First-principles data

Q: What does r2SCAN meta-GGA give for tetragonal RhMo4V5 (P4/mmm)?
A: The mean V Bader volume is 10.5 Å³, the mean Mo Bader volume is 17.6 Å³ and the mean Rh Bader volume is 18.7 Å³.

Q: What does r2SCAN meta-GGA give for hexagonal Bi2NiZr3Hf3 (P-62m)?
A: The mean Hf Bader volume is 18.8 Å³, the mean Zr Bader volume is 18.2 Å³, the mean Ni Bader volume is 21.4 Å³ and the mean Bi Bader volume is 31.6 Å³.

Task: estimate the r2SCAN meta-GGA result for tetragonal Ga4In5Ag (P4/mmm).
Answer: mean Ag Bader volume 20.4 Å³, mean In Bader volume 22.7 Å³ and mean Ga Bader volume 21.0 Å³

Q: What does r2SCAN meta-GGA give for tetragonal AlNi2La2 (P4/mbm)?
A: The mean La Bader volume is 22.2 Å³, the mean Ni Bader volume is 19.5 Å³ and the mean Al Bader volume is 23.0 Å³.

Task: estimate the r2SCAN meta-GGA result for monoclinic MgSeF6 (P21/c).
Answer: mean Mg Bader volume 4.6 Å³, mean Se Bader volume 9.3 Å³ and mean F Bader volume 15.0 Å³

Q: What does r2SCAN meta-GGA give for hexagonal RhV3Nb2 (P63/mmc)?
A: The mean Nb Bader volume is 16.1 Å³, the mean V Bader volume is 12.7 Å³ and the mean Rh Bader volume is 20.4 Å³.

Task: estimate the r2SCAN meta-GGA result for tetragonal K2RbIF8 (I-4m2).
Answer: mean Rb Bader volume 24.2 Å³, mean K Bader volume 19.5 Å³, mean I Bader volume 11.9 Å³ and mean F Bader volume 15.3 Å³

Task: estimate the r2SCAN+U result for orthorhombic PuMgCsF6 (Imma).
Answer: mean Cs Bader volume 35.1 Å³, mean Mg Bader volume 4.5 Å³, mean Pu Bader volume 18.5 Å³ and mean F Bader volume 15.5 Å³

Task: estimate the r2SCAN meta-GGA result for rhombohedral In2ZnPbO6 (R3).
Answer: mean Pb Bader volume 14.1 Å³, mean Zn Bader volume 9.6 Å³, mean In Bader volume 12.0 Å³ and mean O Bader volume 13.0 Å³

Q: What does r2SCAN meta-GGA give for V6SnSi (Pm-3)?
A: The mean V Bader volume is 12.0 Å³, the mean Sn Bader volume is 21.3 Å³ and the mean Si Bader volume is 18.0 Å³.

Task: estimate the r2SCAN meta-GGA result for uklonskovite (NaMg(SO4)F·2H2O).
Answer: mean Na Bader volume 8.7 Å³, mean Mg Bader volume 4.5 Å³, mean H Bader volume 1.7 Å³, mean S Bader volume 3.5 Å³, mean O Bader volume 16.0 Å³ and mean F Bader volume 15.3 Å³

Q: What does r2SCAN meta-GGA give for tetragonal Be12Ta (I4/mmm)?
A: The mean Ta Bader volume is 16.2 Å³ and the mean Be Bader volume is 4.4 Å³.

Q: What does r2SCAN meta-GGA give for orthorhombic Au2Ru2La5 (Cmce)?
A: The mean La Bader volume is 23.4 Å³, the mean Ru Bader volume is 27.2 Å³ and the mean Au Bader volume is 34.7 Å³.

Task: estimate the r2SCAN meta-GGA result for rhombohedral Na8CmSi6O18 (R-3m).
Answer: mean Na Bader volume 8.7 Å³, average Bader volume of Cm 15.5 Å³, mean Si Bader volume 2.8 Å³ and mean O Bader volume 17.7 Å³

Task: estimate the r2SCAN+U+rVV10 result for monoclinic Mn2AgRbBr6 (C2/c).
Answer: mean Rb Bader volume 26.8 Å³, mean Ag Bader volume 24.4 Å³, mean Mn Bader volume 15.5 Å³ and mean Br Bader volume 40.2 Å³

Task: estimate the r2SCAN meta-GGA result for monoclinic Cu5Lu3Tl2S8 (Cm).
Answer: mean Tl Bader volume 26.9 Å³, mean Lu Bader volume 13.4 Å³, mean Cu Bader volume 13.4 Å³ and mean S Bader volume 24.0 Å³

Task: estimate the r2SCAN meta-GGA result for rhombohedral V2TiC2 (R-3m).
Answer: mean Ti Bader volume 7.8 Å³, mean V Bader volume 11.2 Å³ and mean C Bader volume 11.4 Å³

Task: estimate the r2SCAN+rVV10 result for monoclinic MgTlRbCl4 (P21/m).
Answer: mean Rb Bader volume 28.9 Å³, mean Tl Bader volume 30.7 Å³, mean Mg Bader volume 5.8 Å³ and mean Cl Bader volume 35.3 Å³

Task: estimate the r2SCAN+rVV10 result for orthorhombic AuBa2P3 (Fmmm).
Answer: mean Ba Bader volume 26.5 Å³, mean Au Bader volume 25.8 Å³ and mean P Bader volume 26.5 Å³

Q: What does r2SCAN meta-GGA give for monoclinic Rh3Ta2MgSb3 (Cc)?
A: The mean Mg Bader volume is 6.0 Å³, the mean Ta Bader volume is 15.6 Å³, the mean Rh Bader volume is 21.6 Å³ and the mean Sb Bader volume is 25.0 Å³.

Q: What does r2SCAN meta-GGA give for monoclinic CdTeO4 (P2/c)?
A: The mean Cd Bader volume is 13.9 Å³, the mean Te Bader volume is 9.0 Å³ and the mean O Bader volume is 13.4 Å³.

Q: What does r2SCAN meta-GGA give for rhombohedral CoLa2 (R-3m)?
A: The mean La Bader volume is 31.6 Å³ and the mean Co Bader volume is 25.1 Å³.

Q: What does r2SCAN meta-GGA give for tetragonal VSiAs (P4/nmm)?
A: The mean V Bader volume is 9.8 Å³, the mean Si Bader volume is 14.3 Å³ and the mean As Bader volume is 18.6 Å³.

Q: What does r2SCAN+rVV10 give for monoclinic Fr2H2Se (C2/c)?
A: The mean Fr Bader volume is 43.2 Å³, the mean H Bader volume is 9.6 Å³ and the mean Se Bader volume is 47.4 Å³.